1. Ti4CdC2P [P-6m2, #187], in the Ti4InC2P lattice: r²SCAN average nearest-neighbor distance ⟨dNN⟩ 2.297 angstrom, average distance from the Cd site to its 12 nearest neighbors 3.097 angstrom
2. Sc3MgO [Pm-3m, #221], in the Sc3ZnO lattice: r²SCAN average nearest-neighbor distance ⟨dNN⟩ 2.353 angstrom, average distance from the Mg site to its 12 nearest neighbors 3.073 angstrom